PBE run on Pb4 Se5 Sn1 (100) surface (I4/mmm), 8.6 Å thin film (remark: doubtful: it includes the strain energy of another functional's geometry) finished: specific surface energy = 0.3 J m⁻²
LDA run on L10 NiFe (110) surface, 7.0 Å thin film finished: specific surface energy = 3.4 J m⁻²
optB88-vdW run on SrHfSbBi (R3m), (11-20) surface, 4.3 Å film (remark: doubtful: it includes the strain energy of another functional's geometry) finished: specific surface energy = 0.6 J m⁻²
WC run on V2Al5 (P4/mbm), (100) surface, 13.4 Å film (remark: doubtful: it includes the strain energy of another functional's geometry) finished: specific surface energy = 2.1 J m⁻²
MACE-MPA-0 (machine-learned potential) run on BaFe2S3 (Cmcm), (110) surface, 6.8 Å film finished: specific surface energy = 0.3 J m⁻²
SevenNet-0 (machine-learned potential) run on Ga2NP (R3m), (11-20) surface, 3.5 Å film finished: specific surface energy = 0.3 J m⁻²
PET-MAD-S 1.6 (machine-learned potential) run on C2 Cr1 Nb1 (11-20) surface (P-6m2), 4.4 Å thin film finished: specific surface energy = 3.0 J m⁻²
PBEsol run on chalcopyrite silver selenogallate (110) surface, 8.4 Å thin film finished: specific surface energy = 0.3 J m⁻²
PBEsol run on ZrHfSi2 (P21/m), (010) surface, 3.8 Å film finished: specific surface energy = 2.1 J m⁻²
optB88-vdW run on tetragonal tungsten silicide (001) surface, 15.6 Å thin film (remark: doubtful: it includes the strain energy of another functional's geometry) finished: specific surface energy = 2.5 J m⁻²
PBE run on TiTaSi4 (F222), (110) surface, 8.2 Å film (remark: doubtful: it includes the strain energy of another functional's geometry) finished: specific surface energy = 2.5 J m⁻²
r²SCAN run on Ir1 Ni1 Si2 (100) surface (Pmn2_1), 6.9 Å thin film finished: specific surface energy = 2.2 J m⁻²
PET-MAD-S 1.6 (machine-learned potential) run on ferroelectric sodium nitrite (010) surface, 5.4 Å thin film finished: specific surface energy = 0.4 J m⁻²
PW91 run on diindium trioxide (100) surface (C2/m), 17.4 Å thin film (remark: doubtful: it includes the strain energy of another functional's geometry) finished: specific surface energy = 0.7 J m⁻²
PBE run on ilmenite CdSnO3 (R-3), (11-20) surface, 5.5 Å film (remark: doubtful: it includes the strain energy of another functional's geometry) finished: specific surface energy = 1.0 J m⁻²
PET-OMAD-S (machine-learned potential) run on delafossite PtCoO2 (11-20) surface, 8.4 Å thin film finished: specific surface energy = 1.9 J m⁻²